DFT results

Be₈Fe₄Zr (space group I4/mmm, No. 139)
functional: r2SCAN meta-GGA
atomic volume: 10.0 Å3/atom